{"formula": "(11-20)-oriented Cd2Zn2S3Te surface", "sg": "R3m", "case": "6.1 Å slab", "xc": "N12-SX", "computed energy band gap [eV]": 2.7}
{"formula": "K2In2I5Br", "sg": "P1", "xc": "HISS+SOC", "computed energy band gap [eV]": 1.6}
{"formula": "(110)-oriented LiMgPtSb surface", "sg": "F-43m", "case": "4.6 Å slab", "xc": "r2SCAN+rVV10", "computed energy band gap [eV]": 0.0}
{"formula": "LuYO4", "case": "(010) film, about 7 Å thick (on the ordered crystal's own axes)", "xc": "HSE12", "computed energy band gap [eV]": 4.5}
{"formula": "RaCd2Sb2", "sg": "P-3m1", "case": "(11-20) surface, 12.0 Å film", "xc": "DFT-HSE06", "computed energy band gap [eV]": 0.9}
{"formula": "Hf2ZrTaS8", "sg": "C2/m", "xc": "HISS+SOC", "computed energy band gap [eV]": 0.0}
{"formula": "Hf2TiSnTe5S3", "sg": "Pm", "xc": "HSE06+D3(BJ)", "computed energy band gap [eV]": 0.0}
{"formula": "(11-20)-oriented CoPdGe2Si2 surface", "sg": "R3m", "case": "5.9 Å slab", "xc": "vdW-DF-cx", "computed energy band gap [eV]": 0.0}